{"compound": "iron palladium", "space_group": "#141", "system": "(001)-plane biaxial strain: -0.5%", "method": "r2SCAN", "lowest q = 0 optical phonon frequency ν_opt (minus sign if imaginary) [cm^-1]": -243.1}
{"compound": "PtGeTe", "space_group": "#31", "method": "HSE06", "density of states within about 0.2 eV of the Fermi energy [states/eV per atom]": 0.087}
{"compound": "Zn4Si3GeN8", "space_group": "#1", "method": "r2SCAN", "average volume per atom [Å3/atom]": 10.5}
{"compound": "BeCd2ZnTe4", "space_group": "#160", "method": "r2SCAN", "computed VBM–CBM gap [eV]": 1.50}